DFT results

RbMgAgTe2 (1 0 0) (I-4m2), t_film = 9.0 Å; PBEsol; CBM depth below vacuum: 2.82 eV